{"formula": "180° wall with an (100) wall plane in the polar o-phase (Pca2_1) of ZrO2", "case": "tetragonal pattern retained, polar layers in registry, ε_a = 0% and ε_b = -3% normal to the polar axis", "xc": "r2SCAN+rVV10", "average zirconium bond length within a domain [Å]": 2.149, "mean bond distance around Zr atoms at the domain wall [Å]": 2.143, "mean Zr bond length at the transition state for domain-wall motion [Å]": 2.151}